Computed values

Task: estimate the HSE06 on r²SCAN geometries result for an In atom (bonded to 5 O; 3.98 Å from the defect) at interstitial H (charge -1; as H on metal; nearest metals Zn at 1.9 Å, Ga at 2.0 Å, In at 2.1 Å, In at 3.1 Å and In at 3.1 Å) in amorphous In-Ga-Zn oxide (In:Ga:Zn = 10:1:1) (remark: such values missed their lab check, which had only other elements; a learned potential made the glass; usually not the lowest form at this charge).
Answer: nuclear quadrupole interaction constant C_Q(¹¹⁵In) 172 MHz

Task: estimate the G0W0@ωB97X-D3(BJ)//ωB97X-D3(BJ) result for gaseous GaBr3(PMe3) (name: tribromo(trimethylphosphine)gallium) (remark: not checked against measurements).
Answer: negative of the energy of occupied level 2 relative to vacuum, counted from the highest, degenerate levels grouped 9.8 eV, negative of the energy of occupied level 3 relative to vacuum, counted from the highest, degenerate levels grouped 10.1 eV, negative of the energy of occupied level 4 relative to vacuum, counted from the highest, degenerate levels grouped 10.3 eV, negative of the energy of occupied level 5 relative to vacuum, counted from the highest, degenerate levels grouped 11.6 eV, negative of the energy of occupied level 6 relative to vacuum, counted from the highest, degenerate levels grouped 13.4 eV and negative of the energy of occupied level 7 relative to vacuum, counted from the highest, degenerate levels grouped 14.6 eV

Q: What does r²SCAN+rVV10 give for the antipolar Pbca phase of ZrO<sub>2</sub> with 3.12% of anion sites occupied by N and 1.56% of O sites left vacant for charge compensation (clamped to the polar phase's (111) plane at +2% biaxial strain, in its own lowest orientation, Zr32O61N2 cell)?
A: The effective coordination number of Zr is 6.7, the average bond length l<sub>av</sub> of Zr is 2.163 angstrom, the effective coordination number of O is 3.4, the average bond length l<sub>av</sub> of O is 2.162 angstrom, the effective coordination number of N is 3.8 and the average bond length l<sub>av</sub> of N is 2.141 angstrom.

Q: What does r²SCAN+rVV10 give for P21/c HfO<sub>2</sub> with 6.25% of the cations replaced by Gd, charge-balanced by O vacancies at 1.56% site concentration (clamped to the polar phase's (111) plane at +3% biaxial strain, in its own lowest orientation, one quasi-random Hf30Gd2O63 cell) (remark: not checked against measurements)?
A: The energy difference from the polar Pca2_1 film, E − E<sub>film</sub>(Pca2_1) is -35.8 meV per formula unit.

Q: What does r2SCAN give for Mo at the Cu(111)/TaN(0001) coincidence interface with N-terminated WC-type TaN (most stable site, one solute atom per 0.66 nm², matched at 4:3 surface cells, rotated by 30°, TaN strained by -0.6% and -0.6%) (remark: an idealized interface, with no sites tried inside the TaN; the two sides sheared, so it depends on the coverage)?
A: The smallest Mo-N spacing around the Mo solute is 1.95 angstrom, the smallest Mo-Cu spacing around the Mo solute is 2.58 angstrom, the Bader charge of solute Mo is 1.38 e, the Hirshfeld-projected local moment on the Mo impurity atom is 0.00 Bohr magnetons and the molybdenum solute atomic volume from Voronoi analysis is 11.1 Å³.

Task: estimate the harmonic transition-state theory on r²SCAN+rVV10//rev-vdW-DF2 result for HCOOH(a) → COOH(a) + H(a) on Ru(0001) precovered with 1.3 hexafluoroacetylacetonato ligands/nm² (1.59 nm² cell, hfac: hexafluoroacetylacetonate) (remark: the same calculation in rev-vdW-DF2 missed its lab check on clean surfaces' barriers).
Answer: log10 of the reverse reaction rate per site in s⁻¹ at unit coverages and 300 °C 5.6

Task: estimate the HSE06 ΔSCF on r²SCAN geometries result for a complex of a magnesium substitutional on gallium and a sulfur substitutional on nitrogen (Mg<sub>Ga</sub>–S<sub>N</sub>) in wurtzite GaN (space group No. 186) (charge 0, atom: Mg with 3 N at 1.99 Å and 1 S at 2.36 Å, part of the defect) (remark: such values missed their lab check, which had only other elements; the frozen core may make Mg's shifts 10 to 20% too large).
Answer: Mg 2p core-level shift with respect to Mg_Ga in the -1 charge state 0.67 eV

Q: What does r²SCAN+rVV10//rev-vdW-DF2 give for SiH<sub>2</sub>I<sub>2</sub>* on acac-precovered CoSi(100) (mixed Co–Si termination, 2.6 acac ligands/nm²) (1.56 nm² cell, acac: acetylacetonate) (remark: the same calculation in rev-vdW-DF2 missed its lab check on clean surfaces; it may split as it lands; an adsorbate has partly split; an adsorbed state may be short-lived; the slab's lower magnetic state isn't used; the clean surface's cell may differ in width)?
A: The weakening of adsorption relative to the clean surface (positive if weaker) is 1.54 eV.

Task: estimate the r2SCAN result for polar Pca2₁ ZrO<sub>2</sub> with cation-site fractions of 9.38% La and 9.38% V (stress-free, one quasi-random Zr26La3V3O64 cell, uniform polarization reversal with oxygen crossing the cation planes, through Pbcm) (remark: not checked against measurements; the polar phase is strongly distorted).
Answer: transition-state energy for polarization switching, relative to the initial polar state 115.0 meV per formula unit, energy of the switched state relative to the initial state, with the dopant sites unchanged 18.2 meV per formula unit and spontaneous polarisation along c, taken as half the switched charge 86.6 μC/cm²

Task: estimate the r²SCAN ΔSCF result for an In atom (with a share of the trapped electrons; neighbours O at 2.23, 2.34, 2.36 and 2.60 Å; nearest metal In at 3.09 Å; 1.5 Å from the defect) at an O vacancy with one H 4.4 Å away (charge -1; as H on metal; the missing O was bonded to 3 In; the metals nearest to the vacant site are In at 1.5 Å, In at 2.2 Å, Ga at 2.5 Å, In at 2.7 Å and In at 3.5 Å) in amorphous In-Ga-Zn oxide (In:Ga:Zn = 3:1:2) (remark: not checked against measurements; a learned potential made the glass; it may ionize in a larger cell; metals trap two of the electrons, and in HSE06 such forms are almost never as stable as charge +1; includes a lasting rearrangement of the glass; without the cell's charged background, about 0.2 eV higher per unit of positive charge).
Answer: ΔBE(In 3d) relative to the In mean in the defect-free film -0.31 eV

Q: What does PW6B95-D3(BJ)//ωB97X-D3(BJ) (ωB97X-V for some structures) give for the gas-phase silylation Mo(N(CH3)2)4 + Si2H6 → Mo(N(CH3)2)3(SiH3) + SiH3N(CH3)2 (remark: not checked against measurements)?
A: The enthalpy of activation at 298 K (triplet pathway, from separated reactants) is 89.9 kJ mol⁻¹.

Task: estimate the r²SCAN+rVV10//rev-vdW-DF2 result for Mo(CH<sub>2</sub>CHCH<sub>2</sub>)<sub>4</sub>(a) → Mo(CH<sub>2</sub>CHCH<sub>2</sub>)<sub>3</sub>(a) + CH<sub>2</sub>CHCH<sub>2</sub>(a) on oxygen-precovered molybdenum (110) at 11.4 O nm⁻² (1.75 nm² cell) (remark: the same calculation in rev-vdW-DF2 missed its lab check on clean surfaces' barriers; the layer has a lower arrangement that the search missed).
Answer: activation energy from the adsorbed reactant 1.47 eV and saddle-point energy with respect to the gaseous reactant 0.13 eV

Q: What does r²SCAN+rVV10 give for SiMe3(NHSiMe3) adsorbed on bare β-Si3N4(0001) (coverage 0.67 per nm², intact) (remark: the surface is metastable, as it has a lower form; at best metastable, as a reacted form is lower in r2SCAN+rVV10)?
A: The net Bader charge of the adsorbate is 0.05 e and the adsorption-induced change in vacuum level, ΔE<sub>vac</sub> is -1.31 eV.

Task: estimate the HSE06 on r²SCAN geometries result for an O atom (bonded to 3 In and 1 Ga; 3.76 Å from the defect) at an O vacancy holding two H (charge 0; as two H on metals; the missing O was bonded to 4 In; nearest metals In at 2.1 Å, In at 2.2 Å, In at 2.4 Å, In at 2.6 Å and In at 3.8 Å) in amorphous oxide with a metal composition of In:Ga:Zn = 3:1:1 (remark: such values missed their lab check; a learned potential made the glass; the structure isn't a minimum in HSE06).
Answer: ¹⁷O NMR quadrupolar coupling parameter C_Q -1.60 MHz

Q: What does ωB97M-V/C-PCM//B3LYP-D4 give for the aqueous cleavage of the Ga-O bond of Ga(OH)2(H2O)-OSn(OH)3 (a cluster model of an oxide of In, Ga, Zn or Sn, such as IGZO or ITO) by H2O2 (keeping its O-O bond) (3 further explicit waters, etchant at 1 mol/L, a path on which the metal first binds the new group) (remark: this method missed its lab check; the change with temperature is unreliable; the metal has fewer neighbors than in many solids, so may react far more easily than its film; the metal may hold too few waters; ωB97M-V's barriers on metals are below measured ones; forms with a further bridge, which can be much lower, were left out)?
A: The log10(k<sub>Eyring</sub>/s⁻¹) per bond at 80 °C with 1 mol/L etchant is 4.9.

Task: estimate the PBEsol ΔSCF on r²SCAN+rVV10 geometries result for a C atom (bonded to H and 2 C; one of 3 alike) of intact adsorbed aniline on bare h-La<sub>2</sub>O<sub>3</sub>(0001) (coverage 0.83 per nm²) (remark: its lab check passed, but had no case like this; a little less sure, as it converged slowly).
Answer: C 1s binding energy (referenced to the vacuum level of the adsorbate-free surface, calibrated to one measured line) 289.49 eV

Task: estimate the HSE06 on r²SCAN geometries result for an O atom (bonded to 1 Ga and 3 Zn; 3.50 Å from the defect) at an O vacancy holding two H (charge +2; as one H on metal and a hydroxyl; the missing O was bonded to 1 Ga and 3 Zn; nearest metals Ga at 1.7 Å, Zn at 2.3 Å, Zn at 2.8 Å, Zn at 3.0 Å and Zn at 3.4 Å) in a-GaZnO (Ga:Zn = 1:2) (remark: such values missed their lab check; a learned potential made the glass).
Answer: ¹⁷O NMR quadrupolar coupling parameter C_Q -1.78 MHz

Task: estimate the DD-PBE0 on HSE06 geometries result for a complex of a boron substitutional on silicon and a gallium substitutional on silicon (B<sub>Si</sub>–Ga<sub>Si</sub>) in 4H-SiC (4H polytype, charge -1, spin 1/2, on the hexagonal site of Si and the hexagonal site of Si, about C1 symmetry, nucleus: Ga with 4 C at 1.98 to 2.15 Å, part of the defect, 2.15 Å from the atom with the most spin).
Answer: ⁶⁹Ga quadrupolar coupling constant C<sub>Q</sub> 44.9 MHz and integrated spin magnetization in the atom's Voronoi volume 0.061 electrons

Q: What does PBEsol give for sulfur interstitial migration in θ-Al<sub>2</sub>O<sub>3</sub> (path: the lowest for long-range travel along one line, charge 0) (remark: not checked against measurements)?
A: The lowest principal value of the elastic dipole difference, saddle point minus orientation-averaged ground state (positive = expansive) is -1.9 eV, the middle principal value of the elastic dipole difference between the transition state and the orientational average of the ground state, positive for expansion is -1.1 eV and the highest principal value of the activation elastic dipole tensor (saddle point minus orientation-averaged ground state, positive for expansion) is 12.1 eV.

Task: estimate the HSE06 on r²SCAN geometries result for V_Ga at the Ga core of the Lomer edge dislocation in GaAs (space group No. 216) (Burgers vector 1/2⟨110⟩, line along ⟨110⟩, glide plane (001), core structure: 5/7 ring, one defect per 16.0 Å of line) (remark: the same calculation in r2SCAN missed its lab check in Si; may be much too strong, as the cell's other dislocations add to the shear; includes the potential of a charged line, which depends on the cell; the crystal between the cell's cores is strongly sheared; a neighbour fills the vacancy at the core or in the bulk).
Answer: E<sub>bind</sub> to the dislocation, positive when bound, E<sub>F</sub> at 47% of E<sub>g</sub> from the valence band maximum, q<sub>core</sub> = +3 and q<sub>bulk</sub> = -2 1.41 eV, binding energy to the dislocation in charge state +3 (positive = attractive) 2.69 eV, binding energy to the dislocation in charge state -2 (positive = attractive) 0.74 eV and binding energy to the dislocation in charge state -3 (positive = attractive) 0.49 eV

Q: What does harmonic transition-state theory on r²SCAN+rVV10//rev-vdW-DF2 give for the reaction Rh(acac)(cod)* → Rh(cyclo[CCH2CH2CHCHCH2CH2CH])(acac)* + H* on Rh(211) (acac: acetylacetonate, cod: 1,5-cyclooctadiene) (remark: the same calculation in rev-vdW-DF2 missed its lab check on barriers; an adsorbate's ring lies on the surface, and has nearly left its metal; the slab's lower magnetic state isn't used)?
A: The log10 of the reverse reaction rate per site in s⁻¹ at unit coverages and 300 °C is 5.8.

Task: estimate the ωB97M-V//ωB97X-D3(BJ) result for the oxidative addition IrCl3(g) + HI(g) → IrHCl3I(g).
Answer: Eckart tunnelling factor κ at 100 °C for the highest TS 1, Eckart tunnelling factor κ at 200 °C for the highest TS 1, Eckart tunnelling factor κ at 300 °C for the highest TS 1 and Eckart tunnelling factor κ at 400 °C for the highest TS 1

Task: estimate the PBEsol on r²SCAN geometries result for an Ge atom dissolved interstitially in amorphous La<sub>2</sub>O<sub>3</sub> (charge +4, Fermi level at mid-gap, mean over cells' lowest sites) (remark: not checked against measurements; a learned potential made the glass; the glass settled further in some cells; this method may prefer other sites).
Answer: dissolution energy relative to bulk Ge -0.31 eV and solution energy with a gas-phase Ge atom as reference -4.46 eV

Q: What does PBEsol give for the band of the Si-O stretch of O bonded to Ga and Si (one mode per cell) at the reacting site after the step O-SiH2(NHtBu)* + H2O → O-SiH2(OH)* + tBuNH2 (earlier: SiH2(NHtBu)2 binds at O-H and loses NHtBu as tBuNH2) on amorphous InGaZnO4 with 6.9 OH per nm² (1.2 nm² cell) (remark: not checked against measurements; one small patch, and a learned potential made the glass; the product may have lower forms)?
A: The out-of-plane IR intensity per cell is 1.7 km/mol.